Simulation summary

NbMo3Se7Te (space group P1), Sc substituting for Mo (next to 5 Se and 1 Te), 1 in 6 by r2SCAN+D3(BJ)-ATM (remark: doubtful: it includes the strain energy of another functional's geometry) → substitution energy -0.38 eV
cadmium zinc sulfide (Cd5Zn2S7) (space group #1), mercury on the cadmium site (site 5 of 5), 1 out of 10 by LDA (remark: doubtful: it includes the strain energy of another functional's geometry) → substitution energy 0.69 eV
SrMgAu2Ge2 (space group C2/m), Li substituting for Au, 1 in 8 by GGA-PBEsol (remark: doubtful) → substitution energy 0.48 eV
yttrium chromium carbide (Y2Cr2C3) (space group #12), nitrogen on the carbon site (3-fold site), 1 out of 12 by r²SCAN → substitution energy -1.42 eV
Sc2SiTe (space group #166), phosphorus on the silicon site, 1 out of 7 by OFR2 (remark: doubtful: it includes the strain energy of another functional's geometry) → substitution energy -2.08 eV
bismuth nitride (BiN9) (space group #2), oxygen on the nitrogen site (site 1 of 9), 1 out of 36 by mBEEF (remark: doubtful: it includes the strain energy of another functional's geometry) → substitution energy -0.19 eV
hafnium tin platinum selenide (HfSn2PtSe8), antimony on the tin site (site 2 of 2) in a sheet, 1 out of 6 by r2SCAN+D3(BJ)-ATM → substitution energy 0.93 eV
hafnium silicide (Hf5Si3) (space group #162), palladium on the hafnium site (15-fold site), 1 out of 30 by GGA-PBEsol → substitution energy 1.10 eV
C40 WSi2, strontium on the tungsten site, 1 out of 9 by BEEF-vdW (remark: doubtful: it includes the strain energy of another functional's geometry) → substitution energy 4.43 eV
intermetallic CoAuCuSn3 (space group #164), palladium on the copper site, 1 out of 6 by LDA (remark: doubtful: it includes the strain energy of another functional's geometry) → substitution energy -0.93 eV
intermetallic PdAuSn (space group #107), copper on the gold site, 1 out of 9 by GGA-PBEsol → substitution energy 0.18 eV
hafnium titanium oxide (Hf2TiO6) (space group #136), zirconium on the titanium site, 1 out of 4 by rev-vdW-DF2 (remark: doubtful: it includes the strain energy of another functional's geometry) → substitution energy -1.08 eV